Rh8Cu in I4/mmm, (110) surface, 11.3 Å film
functional: BLYP
remark: doubtful: it includes the strain energy of another functional's geometry
γ_surf: 1.71 J/m²

rhombohedral ordered AlP0.5As0.5(11-20) surface in R-3m, 5.4-Å-thick slab
functional: PET-OMAD-S (machine-learned potential)
γ_surf: 1.02 J/m²

Y3Au2Ag3 in P-62m, (10-10) surface, 12.8 Å film
functional: TM
remark: doubtful: it includes the strain energy of another functional's geometry
γ_surf: 1.59 J/m²

RbClF in I4/mmm, (110) surface, 8.4 Å film
functional: vdW-DF-cx
γ_surf: 0.27 J/m²